First-principles data

Q: What does r²SCAN+rVV10 give for RuAl(110) + 8.0 Cl/nm² (adsorbed on the bare surface) (1.00 nm² cell) (remark: from a provisional projection; r2SCAN+rVV10's magnetism here may be an artefact)?
A: The mean Cl-Ru ICOHP (added Cl bonded to 1 Al and 2 Ru) is -1.49 eV, the mean Cl-Ru bond order ICOBI (added Cl bonded to 1 Al and 2 Ru) is 0.24, the mean Cl-Al ICOHP (added Cl bonded to 1 Al and 2 Ru) is -4.56 eV and the mean Cl-Al bond order ICOBI (added Cl bonded to 1 Al and 2 Ru) is 0.52.